DFT results

crystal, symmetry, case, theory, formation energy [eV per atom], experiment
BeCd11Mg4Te16, I-42m, -, HSEsol, -0.65, -
indium(I) iodide, Cmcm, -, optB86b-vdW, -0.49, formation enthalpy -116.4 kJ/mol (298 K)
Fe8PdGa7Te8O48, C2, -, HSE06, -1.34, -
tetragonal spinel cobalt manganite, -, -, r²SCAN+U+rVV10, -1.83, -
TaThN3, Pnma, -, HSE06, -1.57, -
Ir3Ge, I4/mcm, -, r2SCAN, -0.10, -
BiAg7K24F48, P-1, -, r2SCAN, -2.41, -
Pt2La3, R-3, -, r²SCAN+rVV10, -1.03, -
Y11Rh4In9, Cmmm, -, r2SCAN, -0.78, -
Na2PdP2O7, C2/c, -, r²SCAN+rVV10, -2.15, -
ZnLa2Si, P2_1/m, -, r2SCAN, -0.58, -
arsenic trisulfide, P2_1/c, -, HSE06+D3, -0.15, "formation enthalpy -85.8 kJ/mol (α, orpiment, 298.15 K)"
AlEr2, Pnma, -, r2SCAN, -0.35, -
Ag6Au7, C2/m, no spin, r²SCAN+rVV10, 0.03, -
T2-Al2MgC2, -, -, r²SCAN+rVV10, -0.20, -
Ga3Ru4V, I4/mmm, -, r2SCAN, -0.45, -
In6PtGe2O9, Fm-3m, -, r2SCAN, -1.63, -
neodymium zirconate, Fd-3m, -, r²SCAN+rVV10, -3.82, formation enthalpy -3.8835 eV/atom (298 K)
VMn8Y7Te8O48, P-1, -, r²SCAN+U, -2.21, -
CuTbGe, P6_3mc, -, r2SCAN, -0.78, -
Pd2LaLi4, P4_2/mnm, -, r2SCAN, -0.40, -
Nb2LaO6, C2/m, -, r2SCAN, -3.14, -
alpha-Cr2SrO4, -, -, r2SCAN, -2.68, -
BiMg2N, R-3m, -, r2SCAN, -0.62, -
MnPd72Si23, P1, -, r2SCAN, -0.59, -
In31SbN32, Pm-3m, -, r²SCANh, 0.11, -
Mn2CaGe2, I4/mmm, -, r2SCAN, -0.52, -
"silver(II,III) oxide", P2_1/c, -, r2SCAN, -0.10, -
VMg2BiO6, Cmcm, -, HSE06, -2.33, -
Ti12Zr4CaBa15O48, R3m, -, HSE06, -3.27, -
α-SnO, P4/nmm, -, HSE06, -1.21, formation enthalpy -285.8 kJ/mol (298 K)
ZnY2BaO5, Pnma, -, r²SCAN+rVV10, -3.23, -